Computed values

With r²SCAN, we obtain for La6Ge3N2 (I4/mmm, tetragonal) a volume of 27.3 Å³ per atom.
Calculations on BaIr3Ga2 (P6/mmm) with r²SCAN (remark: with spin-orbit coupling) yield an energy above competing phases of 51 meV/atom.
With r²SCAN, we obtain for the K3Ca2BiO6 (10-1) surface (C2/m, monoclinic) a surface energy of 0.59 J/m².
Calculations on InGeSe3 (P-31m, trigonal) with r²SCAN+rVV10 yield a formation energy of -0.51 eV per atom.
With r²SCAN+rVV10, we obtain for Pt2Bi3Sb (P2_1, monoclinic) a volume of 24.7 Å³ per atom.
With HSE06 with spin-orbit coupling, we obtain for ZnIn2SnAs4 (I-42m, tetragonal) an excess of the least direct gap over the band gap by HSE06 with spin-orbit coupling of 0.00 eV and a narrowing of HSE06's band gap by spin-orbit coupling of 0.12 eV.
Calculations on Ce2Co12P7 (P-6, hexagonal) with r²SCAN yield a magnetic moment of 0.34 μB per atom.
With r²SCAN+rVV10, we obtain for the (130) surface of Hf4GeC2 (Cmcm) a surface energy of 2.06 J/m².